Calculated properties

At the r2SCAN meta-GGA level, the Cl interstitial (Cl_i) in molybdenum mononitride (Pnma, No. 62) (most stable configuration, Cl on the site of a displaced N atom, 6 Mo and 7 N neighboring Cl, host N left off lattice positions) shows a shortest chlorine-molybdenum distance of 2.36 Å, a shortest chlorine-nitrogen distance of 2.72 Å and an off-centre distance of chlorine from the closest ideal nitrogen site (vacated) of 0.02 Å.